With dielectric-dependent range-separated hybrid r2SCAN, we obtain for Ta on B's site in free-standing monolayer h-BN a stable defect charge q (E_F = midgap) of 0.00 e, a most positive stable charge state of 1 e and a q_min (stable charge states) of -1 e. With r2SCAN+rVV10, we obtain for freestanding 2H-MoS₂ (monolayer, 2% biaxial tensile strain) with one adsorbed Au atom a stable defect charge q (E_F = midgap) of 0.00 e. Calculations on substitutional vanadium at the Mo site with an adjacent H adatom in free-standing monolayer 2H-MoTe₂ with rev-vdW-DF2 yield a stable defect charge q (E_F = midgap) of 0.00 e. With r2SCAN+rVV10, we obtain for substitutional Co on the Mo site in freestanding 2H-MoSe₂ monolayer a stable defect charge q (E_F = midgap) of 0.00 e. With dielectric-dependent range-separated hybrid r2SCAN, we obtain for an adatom of O on free-standing monolayer WSe2 (2H) under 2% biaxial tension a stable defect charge q (E_F = midgap) of 0.00 e and a sole stable charge state of 0.00 e. With dielectric-dependent range-separated hybrid r2SCAN, we obtain for Cl atom adsorbed on the surface of a freestanding 1T-HfS₂ monolayer a stable defect charge q (E_F = midgap) of -1 e, a most positive stable charge state of 1 e and a q_min (stable charge states) of -1 e. Calculations on Cu atom adsorbed on the surface of a freestanding 1T-SnS₂ monolayer with dielectric-dependent range-separated hybrid r2SCAN yield a stable defect charge q (E_F = midgap) of 1 e, a most positive stable charge state of 1 e and a q_min (stable charge states) of -1 e. With rev-vdW-DF2, we obtain for H on Se's site in free-standing monolayer 1T-PtSe2 a stable defect charge q (E_F = midgap) of 0.00 e. With dielectric-dependent range-separated hybrid r2SCAN, we obtain for the W-on-S substitutional defect in suspended monolayer 2H-WS₂ subjected to 4% equibiaxial tension a stable defect charge q (E_F = midgap) of 0.00 e, a most positive stable charge state of 1 e and a q_min (stable charge states) of -1 e. Calculations on isolated antimony adatom on an unsupported phosphorene monolayer with dielectric-dependent range-separated hybrid r2SCAN yield a stable defect charge q (E_F = midgap) of 0.00 e, a most positive stable charge state of 1 e and a q_min (stable charge states) of -1 e. With rev-vdW-DF2, we obtain for Nb on Mo's site in free-standing monolayer MoSi2N4 a stable defect charge q (E_F = midgap) of -1 e. With rev-vdW-DF2, we obtain for interstitial Ni inside the layer of free-standing monolayer InSe a stable defect charge q (E_F = midgap) of 0.00 e.